First-principles data

compound	symmetry	case	method	remark	result
SnAgLi2	F-43m, no. 216	averaged over orientations, single crystal with fully diffuse surfaces	RPBE + a Boltzmann size-effect model	not checked against measurements; its bulk resistivity comes from a calculation that missed its lab check	thin-film resistivity at 295 K (5 nm thick) 22.5 μΩ cm; thin-film resistivity at 295 K (10 nm thick) 16.8 μΩ cm; thin-film resistivity at 295 K (20 nm thick) 13.7 μΩ cm; thin-film resistivity at 295 K (50 nm thick) 11.9 μΩ cm
the gas-phase reaction CH2CCCCH2 → CH2CCCCH + H	-	-	a collision-limit estimate on r2SCAN-D4//PBE0-D3(BJ) with Lindemann falloff	not checked against measurements	log10 of an upper bound on the rate constant in s⁻¹ (300 °C, in 100 Pa of N2) -13.0